crystal & space group & functional & theoretical smallest direct gap [eV] \\
\hline
MgGa2S3Se & P1 & hybrid DFT (HSE06) & 3.574 \\
anti-K2NiF4-type Ca$_{4}$Sb$_{2}$O & - & hybrid DFT (HSE06) & 1.895 \\